{"formula": "sodium barium boride (Na23Ba6B30)", "sg": "P4/mmm", "xc": "DFT (r2SCAN)", "net spin moment [μB/atom]": 0.00}
{"formula": "sodium palladium hydride (Na2PdH3)", "sg": "Immm", "xc": "DFT (r2SCAN)", "net spin moment [μB/atom]": 0.00}
{"formula": "radium gold germanide (Ra2Au3Ge5)", "sg": "Ibam", "xc": "DFT (r2SCAN)", "net spin moment [μB/atom]": 0.00}
{"formula": "sodium copper sulfide (Na3Cu4S4)", "sg": "P2/m", "xc": "r2SCAN+rVV10", "net spin moment [μB/atom]": 0.00}
{"formula": "NaAuS2H2", "sg": "C2", "xc": "DFT (r2SCAN)", "net spin moment [μB/atom]": 0.00}
{"formula": "TaO5P", "sg": "Cc", "xc": "hybrid DFT (HSE06)", "net spin moment [μB/atom]": 0.00}
{"formula": "SiICl", "sg": "P21/m", "xc": "HSE06+D3", "net spin moment [μB/atom]": 0.00}
{"formula": "Li-Pb-Sn compound Li2PbSn2", "sg": "Cmmm", "xc": "DFT (r2SCAN)", "net spin moment [μB/atom]": 0.00}
{"formula": "thallium yttrium thorium oxide (TlY2Th2O6)", "sg": "I4/mmm", "xc": "DFT (r2SCAN)", "net spin moment [μB/atom]": 0.00}
{"formula": "Th-Ag-Hg compound ThAg2Hg", "sg": "Fm-3m", "xc": "DFT (PBEsol)", "net spin moment [μB/atom]": 0.00}
{"formula": "Ca2P2Se6", "sg": "P21/c", "xc": "DFT (r2SCAN)", "net spin moment [μB/atom]": 0.00}
{"formula": "WAsSe", "sg": "C2/m", "xc": "DFT (r2SCAN)", "net spin moment [μB/atom]": 0.00}
{"formula": "Y-Ir-Al compound YIr2Al", "sg": "R-3m", "xc": "DFT (r2SCAN)", "net spin moment [μB/atom]": 0.00}
{"formula": "scandium nickel phosphide (ScNi2P2)", "sg": "I4/mmm", "xc": "DFT (r2SCAN)", "net spin moment [μB/atom]": 0.00}
{"formula": "KIn(OH)4", "sg": "C2", "xc": "DFT (r2SCAN)", "net spin moment [μB/atom]": 0.00}
{"formula": "Tl2S", "sg": "P42/mnm", "xc": "rev-vdW-DF2", "net spin moment [μB/atom]": 0.00}
{"formula": "MnRhAl2", "sg": "P4/mmm", "xc": "DFT (r2SCAN)", "net spin moment [μB/atom]": 0.00}
{"formula": "Sr2Ti2O5", "sg": "P4/mmm", "xc": "DFT (PBEsol)", "net spin moment [μB/atom]": 0.00}
{"formula": "RbTlO4C", "sg": "P-6", "xc": "DFT (r2SCAN)", "net spin moment [μB/atom]": 0.00}
{"formula": "lead iodide (PbI2)", "sg": "P63/mmc", "xc": "HSE06+D3", "net spin moment [μB/atom]": 0.00}
{"formula": "rhenium aluminum silicide (ReAlSi)", "sg": "C2", "xc": "r2SCAN+rVV10", "net spin moment [μB/atom]": 0.00}
{"formula": "strontium bismuth oxide (Sr4Bi2O)", "sg": "I4mm", "xc": "r2SCAN+rVV10", "net spin moment [μB/atom]": 0.00}
{"formula": "TaMg3ON3", "sg": "Cm", "xc": "r2SCAN+rVV10", "net spin moment [μB/atom]": 0.00}
{"formula": "silver gold selenide (AgAuSe)", "sg": "Cmcm", "xc": "hybrid DFT (HSE06)", "net spin moment [μB/atom]": 0.00}